LiCo₄O₈ in F4̄3m
functional: r2SCAN meta-GGA
calculated bandgap: 0.00 eV

Sr₅Pt₉P₇ in P6̄
functional: r2SCAN+rVV10
heat of formation: -0.92 eV/atom

LaNiGa in Pnma
functional: r2SCAN meta-GGA
heat of formation: -0.57 eV/atom

Mg2IrO4 in Imma, (101) surface
functional: r2SCAN meta-GGA
ionization potential (IP): 3.06 eV